DFT results

## a-Al2O3/a-InGaZn4O7 stack, model's 4 O atoms bonded to one Ga, one In and one Zn in the amorphous InGaZn4O7 in a stack
PBEsol on HSE06 geometries results
remark: atoms' shifts narrowly missed their lab check; one small model of the interface
mean initial-state O 1s binding-energy shift (relative to the mean line inside the amorphous InGaZn4O7): 0.07 eV
lowest initial-state O 1s binding-energy shift (relative to the mean line inside the amorphous InGaZn4O7): -0.55 eV
highest initial-state O 1s binding-energy shift (relative to the mean line inside the amorphous InGaZn4O7): 0.45 eV

## monoclinic ZrO2 in P2_1/c, hydrogen-carbon pair (H_{i}–C_{O}), charge state +1, 3-fold coordinated O site, C1 symmetry
r²SCAN results
bond length H-C (at the defect): 1.089 Å
net spin moment: 0 μB

## first transition state in the aqueous cleavage of the Ge-O bond of GeH2(GeH3)-OH (a cluster model of germanium) by H2O2 (keeping its O-O bond), 3 further explicit waters, etchant at 1 mol/L, associative path; at this point: Ge-O forms and 2 H transfers
B3LYP-D4/C-PCM results
Ge-O distance (bond to the leaving group): 1.981 Å
magnitude of the imaginary frequency: 236 cm-1
Ge-O distance (forming bond): 2.155 Å
angle between the forming bond and the bond to the leaving group: 172 degrees

## SiI4 adsorbed on amorphous Al2O3 with 7.2 OH per nm², coverage 0.90 per nm², reacted: split into SiI3 (on O) and I (unbound), 1 I-Si bond opened
r2SCAN+rVV10 results
remark: not checked against measurements; one small patch, and a learned potential made the glass; the surface is metastable, as it has a lower form; other products may be lower
reactive adsorption energy from the gas (negative if exothermic): -1.75 eV

## Hf(NEt2)4 adsorbed on Si(100)-(2×1), with one H on each dimer atom, adsorbed without dissociation, 0.42/nm²
RPBE-D3//r2SCAN+rVV10 results
remark: not checked against measurements
adsorption energy (negative if bound): -0.76 eV

## gaseous bis(dimethylamino)silane (SiH2(NMe2)2), Si atom (bonded to 2 H and 2 N), isolated molecule
PBEsol ΔSCF on r2SCAN+rVV10 geometries results
core-level Si 2p3/2 binding energy (from the vacuum level, calibrated to one measured line): 106.28 eV
core-level Si 2p3/2 binding-energy shift (relative to Si bonded to 4 H in gaseous SiH4): -0.82 eV

## amorphous Si3N4 with 4.3 NH2 and 4.3 NH per nm², Hf atom (bonded to 4 I, and to 2 N of the surface) of intact adsorbed HfI4, coverage 0.86 per nm²
r2SCAN+rVV10 results
remark: one small patch, and a learned potential made the glass; the surface is metastable, as it has a lower form; at best metastable, as a reacted form is lower
shortest bond length Hf-I: 2.74 Å
longest bond length Hf-I: 2.87 Å
shortest bond length Hf-N (to the surface): 2.33 Å
longest bond length Hf-N (to the surface): 2.34 Å
height above the adsorbate-free surface's top heavy atom: 0.9 Å

## reaction Ni(cyclo[C(CHCH3)CHCHCHCH])* → Ni* + cyclo[C(CHCH3)CHCHCHCH]* on NiSi2(111)
non-spin-polarized r2SCAN+rVV10//rev-vdW-DF2 results
remark: the same calculation in rev-vdW-DF2 missed its lab check; these minima needn't be the lowest
forward barrier from the local minimum just before the transition state: 0.060 eV
reverse barrier from the local minimum just after the transition state: 0.143 eV

## cubic ZnTe, molybdenum in an interstitial position (Mo_{i})
HSE results
remark: a lower state may be missing; this method missed its lab check on levels
zero phonon line (hole capture at charge 0): 1.39 eV
relaxation energy (hole capture at charge 0): 0.22 eV
mean phonon energy (hole capture at charge 0): 20 meV
lower bound on the Huang Rhys factor (hole capture at charge 0): 11.1
classical barrier to nonradiative capture (hole capture at charge 0): 1.56 eV
emission peak if radiative (hole capture at charge 0): 1.17 eV

## melt-quenched amorphous InGaZnO4 (quench rate 3 K/ps), In atom (neighbours O at 2.05, 2.07, 2.13, 2.30, 2.39 and 2.51 Å; nearest metal Zn at 2.94 Å; 2.57 Å from the defect) at an O vacancy (charge +2; the missing O was bonded to 3 In; nearest metals In at 2.3 Å, In at 2.6 Å, In at 2.7 Å, Ga at 2.8 Å and Ga at 3.1 Å)
HSE06 on r2SCAN geometries results
remark: such values missed their lab check, which had only other elements; a learned potential made the glass; the sign means little, as η is near 1
quadrupole coupling C_Q of ¹¹⁵In: 374 MHz
field-gradient asymmetry η: 0.95

## CaAl2Ge2 in P-3m1, structure optimized with r2SCAN
r2SCAN with spin–orbit coupling results
remark: its Fermi surface is small, so slight doping could change this greatly
ballistic conductance per area (across the (0001) plane): 0.0241 ×10¹⁵ S/m²
ballistic conductance per area (across the (10-10) plane): 0.0414 ×10¹⁵ S/m²
ballistic conductance per area (across the (11-20) plane): 0.0416 ×10¹⁵ S/m²
ballistic conductance per area (across the (10-11) plane): 0.0392 ×10¹⁵ S/m²

## the reaction Ti(CH3CH(CH2)CH3)(N(CH3)2)2Cl* → Ti(N(CH3)2)2Cl* + CH3CH(CH2)CH3* on Al-terminated Al3Ti(110)
harmonic transition-state theory on optB88-vdW//rev-vdW-DF2 results
remark: the same calculation in rev-vdW-DF2 missed its lab check on barriers
log10 of the forward rate constant in s⁻¹ (200 °C): 8.1
log10 of the forward rate constant in s⁻¹ (300 °C): 9.0
log10 of the forward rate constant in s⁻¹ (400 °C): 9.7
log10 of the backward rate constant in s⁻¹ (300 °C, per site at unit coverages): 2.5

## free pair of neutral vanadium and krypton atoms, lowest-energy spin-unrestricted solution found
scalar-relativistic PBE0 results
remark: unlike r2SCAN's
net number of unpaired spins (0.35 Å apart): 3
net number of unpaired spins (1.4 Å apart): 3

## reaction Ti(N(CH3)2)2(NH3)Cl2* → Ti(N(CH3)2)2Cl2* + NH3* on N/Ti-terminated TiN(100)
harmonic transition-state theory on optB88-vdW//rev-vdW-DF2 results
remark: the same calculation in rev-vdW-DF2 missed its lab check on barriers
log10 of the forward rate constant in s⁻¹ (200 °C): 0.7
log10 of the forward rate constant in s⁻¹ (300 °C): 2.9
log10 of the forward rate constant in s⁻¹ (400 °C): 4.5
log10 of the backward rate constant in s⁻¹ (300 °C, per site at unit coverages): 3.3

## bare (110) face of molybdenum, full inhibitor layer of trimethoxy(propyl)silane (bound by Si(nPr)(OMe)3 → SiC5H13O2* + CH2O* + ½ H2), supercell area 1.54 nm², surface density 2.0 molecules per nm²
r2SCAN+rVV10 results
remark: the first product reacted further
mean length of the Si-Mo bonds to the surface: 2.50 Å
mean length of the O-Mo bonds to the surface: 2.25 Å
mean Bader charge of a molecule's largest adsorbed fragment: -0.42 e
change in the cell's dipole moment from the uninhibited surface (positive if its positive end points outward): 1.48 e Å

## Y vacancy on the Y-terminated (010) surface of CrB-type YSi, bulk-terminated, minimum-surface-energy termination
r²SCAN results
remark: not checked against measurements; uses lower magnetic states in which it wasn't relaxed; this ideal face wouldn't be stable in equilibrium
Vineyard attempt frequency (along [001]): 18 THz
magnitude of the saddle's imaginary frequency (along [001]): 2.5 THz

## gaseous YH2, name: yttrium dihydride
B2GP-PLYP-D3(BJ)//ωB97X-D3(BJ) results
remark: not checked against measurements
vertical ionization energy: 6.27 eV
adiabatic ionization energy: 6.20 eV
vertical electron affinity: 0.77 eV
adiabatic electron affinity: 0.82 eV
anion vertical detachment energy: 0.85 eV

## third transition state for Si–O bond cleavage in Si(OH)2F-OSi(OH)3 (SiO2 cluster model) by HF in water, 3 further explicit waters, etchant at 1 mol/L, associative path; at this point: Si-O breaks
B3LYP-D4/C-PCM results
Si-O distance (bond to the leaving group): 2.277 Å
magnitude of the imaginary frequency: 92 cm-1

## rock salt Ga0.75Sc0.25N with compensating vacancies on 4.17% of the cation sites and compensating vacancies on 4.17% of the N sites, stress-free, one quasi-random Ga34Sc12N46 cell
r²SCAN results
remark: the same calculation in r2SCAN+rVV10 missed its lab check
energy relative to the wurtzite phase: 395.7 meV per formula unit

## zinc-blende CdTe in F-43m, interstitial H, charge -1, C2v symmetry, local vibrational mode: the 2nd highest of 3
HSE06 at r2SCAN's lattice results
harmonic wavenumber (64-site cell, one k-point): 872 cm-1

## clean wurtzite ZnO(10-10) surface, reaction ZnCl2(PMe3)* + 2 H* (on O) → Zn vacancy holding 2 H + ZnCl2(PMe3)(g) at a top Zn atom (originally bonded to 3 O), 1.34 nm² slab cell
ωB97M-V//r2SCAN+rVV10 results
remark: not checked against measurements; a state may be metastable
desorption energy of the etch product: 3.39 eV

## *SiCl2N(CH3)2 → *N(CH3)2 + *SiCl2 on the Si-terminated (111) facet of C54-TiSi2
r2SCAN+rVV10//rev-vdW-DF2 results
remark: the same calculation in rev-vdW-DF2 missed its lab check
activation barrier from the adsorbed reactant: 0.75 eV

## gas-phase dissociative ionization e⁻ + Mo(NtBu)Br2 → MoBr2 + NtBu⁺ (rearranged) + 2 e⁻
B2GP-PLYP-D3(BJ)//ωB97X-D3(BJ) results
remark: not checked against measurements
thermochemical threshold energy at 0 K: 11.32 eV

## [Ru(C4H5O6)(H2O)4]2+ cation in aqueous media, octahedral, doublet, ligand bound by 1 alcohol O and 1 carboxyl O, protonated at alcohol O and carboxyl O ×2; ligand, in any protonation state: L-tartrate
B3LYP-D4/C-PCM with no outer waters results
highest harmonic wavenumber: 3798 cm-1

## quartz (SiO2) in P3_221, silver at the silicon position (AgSi), charge 0, spin 1/2, about C2 symmetry, nucleus: O with 1 Si at 1.65 Å and 1 Ag at 2.05 Å, with the most spin, mean of 2 alike
DD-PBE0 on HSE06 geometries results
remark: HSE06, which gave the structure, may spread the hole too far
isotropic ¹⁷O hyperfine coupling a: -5.58 MHz
axial ¹⁷O hyperfine coupling b (A∥ = a + 2b): -93.1 MHz
quadrupole coupling eQVzz/h of ¹⁷O: -13.0 MHz
net spin on the atom (in its Voronoi cell): 0.572 electrons

## dissociation of adsorbed AlBrI into AlI* and Br* on Al-terminated Al3Ta(110)
harmonic transition-state theory on RPBE//rev-vdW-DF2 results
remark: the surface itself rearranges
log10 of the backward rate constant in s⁻¹ (300 °C, per site at unit coverages): 12.2

## gas-phase reaction LaCp3 + HF → LaCp2F + CpH
transition-state theory on PBE0-D3(BJ) results
remark: not checked against measurements; the saddle lies below the separated products; the reactants first form a complex; the barrier from the reactants' complex may be much higher
log10 of the rate per molecule in s⁻¹ under 100 Pa of the co-reactant (200 °C): 5.6
log10 of the rate per molecule in s⁻¹ under 100 Pa of the co-reactant (300 °C): 5.2
log10 of the rate per molecule in s⁻¹ under 100 Pa of the co-reactant (400 °C): 5.0

## gas-phase reaction BF3(thf) → BF3 + THF, thf: tetrahydrofuran
PBE0-D3(BJ) results
B-O distance to the leaving ligand in the reactant: 1.640 Å
total Wiberg-Mayer bond order to the leaving ligand: 0.52
relaxed force constant of the bond that breaks: 107 N/m
Bader charge on the leaving ligand in the reactant: 0.08 e
electronic dissociation energy to unrelaxed fragments: 165 kJ/mol

## the reactant complex of the gas-phase protolysis InF3 + N2H4 → In(NH2NH)F2 + HF, singlet
ωB97X-D3(BJ) results
H-F distance (bond that the reaction forms): 2.10 Å
H-F Mayer bond order (bond that the reaction forms): 0.04

## the reaction NH2* + O* → NH* + OH* on W(110)
harmonic transition-state theory on RPBE//rev-vdW-DF2 results
log10 of the forward rate constant in s⁻¹ (200 °C, per site at unit coverages): 1.5
log10 of the forward rate constant in s⁻¹ (300 °C, per site at unit coverages): 3.5
log10 of the forward rate constant in s⁻¹ (400 °C, per site at unit coverages): 4.9
log10 of the backward rate constant in s⁻¹ (300 °C, per site at unit coverages): 6.5

## dissociation of Al(N(CH3)2)2Cl* into Al(N(CH3)2)2* and Cl* on Al-terminated θ-CuAl2(001)
rev-vdW-DF2 results
Al-Cl distance in the transition state (breaking bond): 3.02 Å
magnitude of the transition state's imaginary frequency (rigid slab): 62 cm-1
net Bader charge on the adsorbate in the transition state: -1.33 e
zero-point correction to the forward barrier: -0.06 eV

## BN in F-43m, C on B's site next to interstitial H, charge 0, atom: C with 1 H at 1.08 Å and 3 N at 1.48 Å, part of the defect
HSE06 ΔSCF on r2SCAN geometries results
remark: such values missed their lab check
core-level C 1s binding-energy shift (relative to C on N's site at charge -1): 5.49 eV